With LAK on r2SCAN geometries, we obtain for an O atom (bonded to 2 In and 1 Ga; 2.49 Å from the defect) at an O vacancy (charge +2; the missing O was bonded to 2 In and 2 Zn; nearest metals In at 2.2 Å, In at 2.4 Å, Zn at 2.7 Å, Zn at 2.9 Å and Zn at 3.1 Å) in InGaZnO$_4$ quenched into the amorphous state at 270 K ps⁻¹ (remark: such values missed their lab check; a learned potential made the glass) a ¹⁷O C_Q of 4.07 MHz.